Crystal, Symmetry, Theory, Result
monoclinic AsSb2Te2, C2/m, r²SCAN+D3(BJ), ⟨d_NN⟩ for Te 2.812 angstrom
monoclinic Cs2KRbTe6, Cm, DFT-HSE06, ⟨d_NN⟩ for Te 2.769 angstrom
triclinic CaMgP2SeTe5, P1, HSE06+D3, ⟨d_NN⟩ for Te 2.436 angstrom
Ga2Te4S, C2/m, r²SCAN+D3(BJ), ⟨d_NN⟩ for Te 2.607 angstrom; ⟨d_NN⟩ for S 2.762 angstrom